At the SCAN+rVV10 level, Co3NiCu2 in P4mm, No. 99 (remark: doubtful: it includes the strain energy of another functional's geometry) shows a formation energy from the elements of 0.04 eV/atom. At the PBEsol+DMFT level, CoPt7 in I4/mmm, No. 139 (+1.6% (001) biaxial strain, out-of-plane dimension fixed) shows a largest persistent d-electron local moment in the paramagnet of 1.837 Bohr magnetons and a largest unscreened (instantaneous) d-shell local moment of 2.019 Bohr magnetons. According to r²SCAN, BaBi2Ga2O7 in R32, No. 155 (lattice fixed to that of BaBi2Al2O7) has a theoretical E_gap of 3.51 eV. According to GGA-PBEsol, MgHg4STe4 in Imm2, No. 44 has a volume of 32.1 Å³ per atom.